Computed values

Task: estimate the HISS result for CuS2(10-10) surface (R-3m, rhombohedral) (8.4 Å film) (remark: doubtful: the cells may differ in a second way, such as a distortion that only some of them made, so their differences needn't come from the stated change).
Answer: DOS within ~0.2 eV of E_F 0.213 states/eV per atom